Simulation summary

Q: What does r2SCAN give for TiIrCuAl (space group F-43m)?
A: The density of states within about 0.4 eV of the Fermi level is 0.625 states/eV per atom.